compound; symmetry; case; method; volume [Å³ per atom]
Rb4AuBr3; Cmmm; -; r2SCAN meta-GGA; 41.7
KNa2P; No. 160; -; r2SCAN meta-GGA; 30.2
CaCd2PdPt; No. 63; -; DFT (PBEsol); 21.0
As2SSe2; R-3m; -; MACE-MPA-0+D3(BJ) (machine-learned potential); 22.2
AgHfPO5; No. 15; -; MACE-MPA-0+D3(BJ) (machine-learned potential); 13.3
Ca4AsSeSCl; No. 119; +1% [100] uniaxial strain; DFT (PBEsol); 24.5
V2ZrS5Te; P3m1; -; r2SCAN+D3(BJ); 20.4
Ba2Pb2SbSe2Br; No. 139; -; optB88-vdW; 37.2